DFT results

Calculations on Zn2Sb3As (space group #14) (temperature: 300) with Boltzmann equation in PET-MAD, on a structure that the potential relaxed and DFT didn't yield a fractional contribution of the wave-like channel to κph at T = 300 K from the BTE using a machine-learning potential (MLP) of 1.58 %, a MLIP-BTE ratio of four-phonon to total scattering for heat-conducting modes at T = 300 K of 8.8 %, a MLIP-BTE mean free path Λ50 at 50% thermal conductivity accumulation at 300 K of 148.3 nm, an a-axis lattice thermal conductivity at 300 K (BTE, machine-learned potential) of 5.92 W/mK, a lattice thermal conductivity along the b axis at 300 K from the Boltzmann transport equation with a machine-learning potential of 6.10 W/mK and a c-axis phonon thermal conductivity κph at T = 300 K (Boltzmann transport equation, MLFF) of 7.78 W/mK.